DFT results

Q: What does HISS give for monoclinic CsK<sub>2</sub>TlCl<sub>4</sub> [P2/m, #10] ((001) in-plane biaxial strain of +2.4%, no out-of-plane cell relaxation)?
A: The calculated electronic band gap is 5.51 eV.

Task: estimate the r2SCAN meta-GGA result for SrCa2SnO [P4/mmm].
Answer: atomic volume 24.1 Å³/atom

Q: What does DFT (PBEsol) give for Ag2PbCdCl6 [R3] (remark: doubtful)?
A: The CBM effective mass is 1.66 m0.

Q: What does WC give for rhombohedral HfNbGe<sub>2</sub> [R-3m, #166]?
A: The calculated electronic band gap is 0.00 eV.